Simulation summary

r2SCAN run on Li3Sr2CuSi2O8 (space group P21212) finished: bulk modulus B = 96 GPa
r2SCAN+rVV10 run on Nb3VO6(SO4)4 (space group P1) finished: bulk modulus B = 41 GPa